Computed values

tetragonal niobium trialuminide [I4/mmm, tetragonal], boron trapped by the aluminum vacancy, most favorable of the nonequivalent Al sites, B surrounded by 4 Nb and 8 Al atoms | r²SCAN | vibrational energy ħω of B in the fixed host (lowest of three modes) 19 meV | vibrational energy ħω of B in the fixed host (middle of three modes) 34 meV | vibrational energy ħω of B in the fixed host (highest of three modes) 34 meV
NbSi2 [P6222], B trapped at a vacancy of Si, B next to 7 Si and 5 Nb | r²SCAN | vibrational energy ħω of B in the fixed host (lowest of three modes) 29 meV | vibrational energy ħω of B in the fixed host (middle of three modes) 29 meV | vibrational energy ħω of B in the fixed host (highest of three modes) 42 meV
hexagonal molybdenum phosphide [P6̄m2, hexagonal], B diffusing interstitially, at the highest-energy saddle point for 3D diffusion, B coordinated by 2 P and 2 Mo | r²SCAN | vibrational energy ħω of B in the fixed host (lower of two modes across the path) 95 meV | vibrational energy ħω of B in the fixed host (higher of two modes across the path) 120 meV